First-principles data

According to ωB97M-V/SMD//B3LYP-D4, the first transition state in the aqueous cleavage of the Si-O bond of Si(OH)2-O in the ring Si(OH)2O(SiH2O) (a cluster model of strained SiO2) by HF with H3PO4 (3 further explicit waters, etchant at 1 mol/L, its parts already together, associative path; at this point: Si-F forms and H transfer) has a Si-O WBO (bond to leaving group) of 0.62, an IAO charge on the central Si atom of 1.90 e, an IAO-derived partial atomic charge on the O being displaced of -1.00 e and a Wiberg bond index of the forming Si–F bond of 0.19.
At the ωB97M-V/SMD//B3LYP-D4 level, the third intermediate in breaking the Si-O bond of the SiO$_2$ model cluster SiF$_3$-OSiH$_3$ with H$_3$PO$_4$ in water (4 further explicit waters, etchant at 1 mol/L, associative path; at this point: adduct) shows a Si-O WBO (bond to leaving group) of 0.43, an IAO charge on the central Si atom of 1.96 e and an IAO-derived partial atomic charge on the O being displaced of -0.84 e.
At the ωB97M-V/SMD//B3LYP-D4 level, the first transition state in the aqueous cleavage of the Si-O bond of Si(NH2)3-OSiH3 (a cluster model of silicon oxynitride) by F⁻ with NH4⁺ (3 further explicit waters, etchant at 1 mol/L, its parts already together, associative path; at this point: Si-O forms and H transfer) shows a Si-O WBO (bond to leaving group) of 0.73, an IAO charge on the central Si atom of 1.80 e, an IAO-derived partial atomic charge on the O being displaced of -1.01 e and a Wiberg bond index of the forming Si–O bond of 0.11.
According to ωB97M-V/SMD//B3LYP-D4, the first intermediate in the aqueous cleavage of the Si-O bond of SiF3-OZr(OH)3 (a cluster model of a silicate of Zr) by water (helped by H3PO4) (3 further explicit waters, etchant at 1 mol/L, associative path; at this point: adduct) has a Si-O WBO (bond to leaving group) of 0.72, an IAO charge on the central Si atom of 1.98 e and an IAO-derived partial atomic charge on the O being displaced of -0.90 e.
At the ωB97M-V/SMD//B3LYP-D4 level, the first transition structure for hydrolytic scission of the Si-O bond of Si(OH)$_2$F-OSi(OH)$_3$, a molecular model of SiO$_2$, in water (no further explicit waters, etchant at 1 mol/L, associative path; at this point: Si-O forms) shows a Si-O WBO (bond to leaving group) of 0.69, an IAO charge on the central Si atom of 1.97 e, an IAO-derived partial atomic charge on the O being displaced of -1.02 e and a Wiberg bond index of the forming Si–O bond of 0.21.
According to ωB97M-V/SMD//B3LYP-D4, the second activated complex formed when an aqueous NH$_2$O⁻ ion cleaves the silicon–oxygen bond of the SiO$_2$ model compound Si(OSiH$_3$)$_3$-OH (3 further explicit waters, etchant at 1 mol/L, associative path; at this point: Si-O breaks) has a Si-O WBO (bond to leaving group) of 0.15, an IAO charge on the central Si atom of 1.90 e and an IAO-derived partial atomic charge on the O being displaced of -0.91 e.
According to ωB97M-V/SMD//B3LYP-D4, the second intermediate in the aqueous cleavage of the Si-O bond of Si(C(CH3)3)(OH)2-OSiH3 (a cluster model of a low-k film or a silane's monolayer) by HF (3 further explicit waters, etchant at 1 mol/L, associative path; at this point: adduct) has a Si-O WBO (bond to leaving group) of 0.33, an IAO charge on the central Si atom of 1.80 e, an IAO-derived partial atomic charge on the O being displaced of -0.84 e and a Si–F Wiberg index for the newly created bond of 0.51.
At the ωB97M-V/SMD//B3LYP-D4 level, the first transition state in the aqueous cleavage of the Si-O bond of Si(OH)-O at a bridgehead of the cage Si(OSiH2O)3SiH (a cluster model of SiO2) by water (helped by H3PO4) (3 further explicit waters, etchant at 1 mol/L, associative path; at this point: Si-O forms and H transfer) shows a Si-O WBO (bond to leaving group) of 0.67, an IAO charge on the central Si atom of 1.86 e, an IAO-derived partial atomic charge on the O being displaced of -1.01 e and a Wiberg bond index of the forming Si–O bond of 0.42.
At the ωB97M-V/SMD//B3LYP-D4 level, the first transition state in the aqueous cleavage of the Si-O bond of SiH2(GeH3)-OH (a cluster model of SiGe) by acid hydrolysis with H3O⁺ (3 further explicit waters, etchant at 1 mol/L, associative path; at this point: Si-O forms and H transfer) shows a Si-O WBO (bond to leaving group) of 0.58, an IAO charge on the central Si atom of 0.85 e, an IAO-derived partial atomic charge on the O being displaced of -0.77 e and a Wiberg bond index of the forming Si–O bond of 0.12.
According to ωB97M-V/SMD//B3LYP-D4, the first transition state in the aqueous cleavage of the Si-O bond of Si(OH)F2-OSiH3 (a cluster model of SiO2) by acid hydrolysis with H3O⁺ (no further explicit waters, etchant at 1 mol/L, associative path; at this point: Si-O forms and H transfer) has a Si-O WBO (bond to leaving group) of 0.55, an IAO charge on the central Si atom of 2.07 e, an IAO-derived partial atomic charge on the O being displaced of -0.81 e and a Wiberg bond index of the forming Si–O bond of 0.17.
According to ωB97M-V/SMD//B3LYP-D4, the second intermediate in the aqueous cleavage of the Si-O bond of SiF3-OSiH3 (a cluster model of SiO2) by H2O2 (keeping its O-O bond) (3 further explicit waters, etchant at 1 mol/L, associative path; at this point: adduct) has a Si-O WBO (bond to leaving group) of 0.66, an IAO charge on the central Si atom of 2.00 e and an IAO-derived partial atomic charge on the O being displaced of -1.01 e.
At the ωB97M-V/SMD//B3LYP-D4 level, the first intermediate in the aqueous cleavage of the Si-O bond of SiF-O at a corner of the prism Si6O9, on the edge between its two triangles, whose other corners bear H (a cluster model of SiO2) by acid hydrolysis with H3O⁺ (3 further explicit waters, etchant at 1 mol/L, associative path; at this point: adduct) shows a Si-O WBO (bond to leaving group) of 0.67, an IAO charge on the central Si atom of 1.94 e and an IAO-derived partial atomic charge on the O being displaced of -1.01 e.